First-principles data

scheelite SrWO4, Hf at the W position (Hf_W), with 25% hafnium; r2SCAN meta-GGA (remark: doubtful: the cells may differ in a second way, such as a distortion that only some of them made, so their differences needn't come from the stated change); highest spin magnetic moment among all atomic sites: 0.760 μB
cubic perovskite TlMnCl3; r2SCAN+rVV10; highest spin magnetic moment among all atomic sites: 4.485 μB; vs measured: TlMnCl3 (phase not stated): ordered moment = 4.7 μB (for Mn, 4.2 K, neutron diffraction)
Mg2MnCl6, sheet; vdW-DF; highest spin magnetic moment among all atomic sites: 4.619 μB
Np2Se5 (P42/nmc, No. 137); TASK (remark: doubtful: the k-mesh, or the interpolation on it, may be too coarse); highest spin magnetic moment among all atomic sites: 3.687 μB